Simulation summary

Calculations on the (11-20) surface of Pb2CdSeTe2 (P3m1) (4.4 Å film) with HISS yield an E_vac − E_VBM of 5.57 eV.
Calculations on a freestanding sheet of BiSb3Se4Te2 with PBEsol+D3(BJ) yield an E_vac − E_VBM of 5.64 eV.
With GAM, we obtain for a (110)-oriented HgGeSb2 surface (No. 122) (9.0 Å film) an E_vac − E_VBM of 4.46 eV.
Calculations on the (100) surface of BaMg2As2 (I4/mmm) (17.2 Å film) with PBEsol yield an E_vac − E_VBM of 3.77 eV.
Calculations on a (100)-oriented PdTl2Br2Cl4 surface (No. 139) (10.4 Å film) with mTASK yield an E_vac − E_VBM of 7.36 eV.
Calculations on a freestanding sheet of ZrSn2S2Se4 (No. 8) (1 layer) with LDA yield an E_vac − E_VBM of 6.14 eV.
Calculations on a (110)-oriented Mg2ZnS2Se surface (No. 36) (6.0 Å film) with r2SCAN+D3(BJ)-ATM+SOC yield an E_vac − E_VBM of 6.52 eV.
Calculations on a sheet of Nb2Sn3S10 (C2/m) (2 layers) with HSE06+D3(BJ) yield an E_vac − E_VBM of 5.97 eV.